Computed values

At the r2SCAN+rVV10 level, a surface Hf atom (bonded to 6 O, and to O of the adsorbate; 1.8 Å below the adsorbate-free surface's top heavy atom; one of 2 alike) beside the adsorbed product of the step OH* + CF3COOH → O2CCF3* + H2O on (-111)-oriented monoclinic HfO2 after surface hydroxylation (2.3 × 10¹⁴ terminal and 2.3 × 10¹⁴ bridging OH groups/cm²) (surface coverage 0.76 nm⁻²) (remark: the product may have lower forms) shows a shortest bond length Hf-O of 2.06 Å, a longest bond length Hf-O of 2.26 Å and a bond length Hf-O (to the adsorbate) of 2.24 Å.